1. monoclinic ordered Sr0.5Ca1.5NBr (#6): crystal optics for second-harmonic generation (r²SCAN's bands, shifted to HSE06's gap) short-wavelength phase-matching limit of the SHG output 822 nm, refractive-index anisotropy at 1064 nm 0.034
2. SrNb2V2O11 (Cm): crystal optics for second-harmonic generation (r²SCAN's bands, shifted to HSE06's gap) short-wavelength phase-matching limit of the SHG output 373 nm, refractive-index anisotropy at 1064 nm 0.156, SHG walk-off angle (best PM direction, 1064 nm fundamental) 2.9 deg
3. orthorhombic NaInTeSe (#24): crystal optics for second-harmonic generation (r²SCAN's bands, shifted to HSE06's gap) short-wavelength phase-matching limit of the SHG output 991 nm, refractive-index anisotropy at 1550 nm 0.048